With GGA-PBEsol, we obtain for AuIn$_{5}$S$_{4}$Se$_{4}$ (space group P-42m, no. 111) a calculated smallest direct gap of 0.290 eV.